According to Stillinger-Weber (force field), HgZn2Se2Te [P3m1] has a lowest ω_opt(Γ) (< 0 if imaginary) of 40.76 1/cm.

According to r2SCAN+rVV10, the (11-20) surface of TiNbAl [P63/mmc] (9.2 Å film) (remark: doubtful: it includes the strain energy of another functional's geometry) has a surface energy per unit area of 2.5 J m⁻².

At the DFT (r2SCAN) level, a neutral Ba vacancy (site 1 of 2) in Ba3CaF8 [I4/mmm] (24-atom cell) shows an avg. 1NN radial relaxation around the defect (+ outward, − inward) of 0.292 Å and a maximum host-atom displacement of 0.303 Å.

According to hybrid DFT (HSE06), a neutral Mg vacancy in Mg2Pt5Sb [Pbam] (32-atom cell) has a DOS within ~0.4 eV of EF of 0.241 states/eV per atom.

At the DFT (r2SCAN) level, a (100)-oriented surface of strontium lead selenide Sr4PbSe5 [I4/m] (slab thickness = 19.6 Å) shows an ionization energy of 4.5 eV.

According to DFT-PBEsol, Ge substituting for Ga (14-fold site) in MgRu4FeGa2 [P4/mmm] (1 in 8) (remark: not the ground state) has an a-axis lattice constant of 4.201 Å, a c-axis length of 6.042 Å, a mean distance between the dopant and its 14 nearest neighbours of 2.780 Å and a relative change in volume per atom of -0.122 %.

According to PET-OMat-S (machine-learned potential), Sr2AgCuAs2 [Amm2] has a V/N of 24 A^3/atom.

According to DFT (r2SCAN), the (101) surface of Hf3Ru2Ir [P4/mmm] (9.2 Å film) has a DOS within ~0.2 eV of EF of 0.522 states/eV per atom.

According to OFR2, Hf5Sn4 intermetallic [P63/mcm] has a DOS within ~0.4 eV of EF of 0.524 states/eV per atom.

At the PET-OMat-S (machine-learned potential) level, the (001) surface of MnIr4 [I4/m] (7.6 Å film) (remark: not the ground state) shows a surface energy per unit area of 2.9 J m⁻².

At the r2SCAN+SOC level, the thallium indium bromide Tl4InBr5 [I4/m] (remark: doubtful: it includes the strain energy of another functional's geometry) shows a formation energy from the elements of -0.9 eV atom⁻¹.

At the MACE-MPA-0 (machine-learned potential) level, a (100)-oriented surface of V2Co2Au intermetallic [P4/mbm] (slab thickness = 6.8 Å) shows a surface energy per unit area of 2.1 J m⁻².